Crystal	Space group	Case	Method	Remark	Result	experiment
monoclinic AgGaSe2O8	#12	ε_[001] = +3.6%, uniaxial	DFT (LDA)	doubtful	directional harmonic mean hole mass ⟨1/m_h*⟩⁻¹ 3.304 m₀	-
tetragonal In2AlSe4	#82	under biaxial strain of +1.5% in the (001) plane	DFT (r2SCAN)	-	unit-cell parameter a 6.228 Å; unit-cell edge length c 10.63 Å; density 4.612 g/cm3; mean nearest-neighbour distance 2.493 Å; min. In–1NN distance 2.607 Å; longest In–neighbour distance in the first coordination sphere 2.841 Å	-
orthorhombic W2Co3PtNi2	#25	ε_[001] = +1.5%, uniaxial	DFT (r2SCAN)	-	DOS within ~0.2 eV of E_F 0.724 states/eV per atom; E_strained − E_unstrained 1.969 meV atom⁻¹; axial stress under uniaxial loading (tensile positive) 3.249 GPa	-
MnNi2Sb	P4/mmm	-	SOGGA11	doubtful: it includes the strain energy of another functional's geometry	ΔE_f -0.15 eV per atom	-
hexagonal Sc3Pd2Zn3Ga	#174	-	DFT-PBEsol	doubtful	DOS within ~0.2 eV of E_F 0.618 states/eV per atom	-
orthorhombic PbO	-	pressurized to 2 GPa	DD-RSH-CAM	-	computed bandgap 3.08 eV	PbO (massicot (β), Pbcm) at ambient pressure: band gap = 2.8 eV (approximate value)
Rh5Ag	Cmmm	-	HSEsol	-	mean atomic volume 13.7 Å^3/atom	-
tetragonal CoPtPdSi3	#99	-	AM05	-	DOS within ~0.2 eV of E_F 0.511 states/eV per atom	-
Cu2CdTiTe4	I-42m	-	DFT (r2SCAN)	-	ΔE_f -0.40 eV per atom	-
hexagonal SrHSeBr	#186	-	DFT (r2SCAN)	-	density 3.655 g/cm3; mean nearest-neighbour distance 2.280 Å; unit-cell parameter a 5.114 Å; unit-cell edge length c 9.928 Å; mean distance d_avg of the 13 nearest atoms from the Sr site 3.525 Å	-
monoclinic TiSnS2Se2	#8	ε_[010] = -0.8%, uniaxial	rev-vdW-DF2	-	mean atomic volume 23.3 Å^3/atom	-
orthorhombic AlO	#44	under biaxial strain of -2% in the (010) plane	DFT-PBEsol	-	mean atomic volume 14.3 Å^3/atom	-
Co3Si	Pm-3m	spins ferromagnetic	RPA@PBEsol	doubtful: it includes the strain energy of another functional's geometry	ΔE_f -0.14 eV per atom	-
monoclinic HfZrTiTe6	#8	ε_[010] = +1%, uniaxial	rev-vdW-DF2	-	mean atomic volume 28.9 Å^3/atom	-
tetragonal Rb2AgHoF6	#87	-	CAM-B3LYP	-	net magnetic moment μ 0.40 μB/atom	-
hexagonal Zr2CoSi3	#194	-	hybrid DFT (HSE06)	-	bulk modulus B_0 178 GPa	-